formula; symmetry; system; theory; remark; result
rutile SnO2; P42/mnm; Sb on Sn's site next to a vacancy of Sn, charge -2, spin 1/2, about C1 symmetry, nucleus: Sb with 6 O at 1.88 to 2.07 Å, part of the defect, 5.11 Å from the atom with the most spin; HSE06; "not fully relaxed; the sign means little, as η is near 1"; "quadrupole coupling eQVzz/h of ¹²¹Sb -137 MHz; field-gradient asymmetry η 0.92"
amorphous In-Ga-Zn-O (In:Ga:Zn = 3:1:1); -; In atom (bonded to 6 O at 2.12 to 2.30 Å), non-defective cell, melt-quench realization 7; r²SCAN; "such values missed their lab check, which had only other elements; a learned potential made the glass"; "quadrupole coupling C_Q of ¹¹⁵In 223 MHz; field-gradient asymmetry η 0.45"
the reaction SiCl4* → SiCl3* + Cl* on Si-terminated Mo3Si(110) precovered with 14.8 F per nm²; -; 1.35 nm² cell; r²SCAN+rVV10//rev-vdW-DF2; "the same calculation in rev-vdW-DF2 missed its lab check on clean surfaces' barriers; the surface itself rearranges; the layer has a lower arrangement that the search missed; the barrier may be too high, as the path starts above the reactants' lowest state; the layer rearranges into a higher form than its reference, and a lower one may exist; may include a further rebuilding of the surface; no saddle was found on the path"; energy of the proposed path's top above the adsorbed reactant 2.10 eV
gaseous Ru(CO)(tBu-dad); -; name: carbonyl(1,4-di-tert-butyl-1,4-diazabutadiene)ruthenium; G0W0@ωB97X-D3(BJ)//ωB97X-D3(BJ); "not checked against measurements; a ground state's spin is unsure"; "binding energy of occupied level 13 (counted from the highest, with levels of like energy grouped) 13.2 eV; binding energy of occupied level 14 (counted from the highest, with levels of like energy grouped) 13.9 eV; binding energy of occupied level 15 (counted from the highest, with levels of like energy grouped) 14.0 eV; binding energy of occupied level 16 (counted from the highest, with levels of like energy grouped) 14.2 eV; binding energy of occupied level 17 (counted from the highest, with levels of like energy grouped) 14.3 eV; binding energy of occupied level 18 (counted from the highest, with levels of like energy grouped) 14.5 eV"